Computed values

Calculations on CrPaTe₄ [#12] with DFT-HSE06 yield a theoretical single-layer band gap of 1.53 eV.
Calculations on Al on Si's site next to Se on Si's site in diamond cubic Si [Fd-3m] with DFT-r2SCAN yield a binding energy of the complex (> 0 is attractive) for Al_Si⁻ + Se_Si²⁺ → (Al_Si–Se_Si)⁺ of 1.47 eV and a binding energy of the complex (> 0 is attractive) for Al_Si⁻ + Se_Si⁺ → (Al_Si–Se_Si)⁰ of 1.09 eV.
With r2SCAN+rVV10, we obtain for Sr2CuZn [R3m] a V/N of 32 A^3/atom.
With r2SCAN+U, we obtain for BaFe₂(PO₄)₂(001) surface [#1] (top layer a half-occupied layer of Ba, then O, P and 3 O, from the bulk band edges) an IP of 3.6 eV.
With DFT-r2SCAN, we obtain for Sr₂Pt₂Ge(010) surface [#43] (top layer a half-occupied layer of Ge, then Sr) an out-of-plane displacement of outer germanium atoms (positive away from the slab centre) of -0.23 Å.
With DFT-HSE06, we obtain for a random substitutional alloy of (Bi₀.₁Sb₀.₉)₂Te₃ [#166] a theoretical bowing constant of the band gap of 0.32 eV.
With DFT-r2SCAN, we obtain for hafnium titanate(112) surface [#88] (top layer O, then 2 O) an out-of-plane displacement of outer oxygen atoms (positive away from the slab centre) of -0.52 Å.
With r2SCAN with HSE06 band edges, we obtain for Sb_Se in BaB₂Se₆ [#64] (16g (0.21, 0.19, 0.59), in the defect's most favourable growth limit) a defect formation energy of the +1 charge state for EF at the valence band edge of 1.28 eV, a defect formation energy of the 0 charge state for EF at the valence band edge of 2.14 eV and a defect formation energy of the -1 charge state for EF at the valence band edge of 3.45 eV.